{"compound": "Pt4GeSi3", "space_group": "Pm", "system": "-1.5% [010] uniaxial strain", "method": "PBEsol", "DOS within ~0.2 eV of EF [states/eV per atom]": 0.235, "strain energy per atom [meV/atom]": 1.361, "longitudinal stress in uniaxial tension (+) or compression (−) [GPa]": -1.932}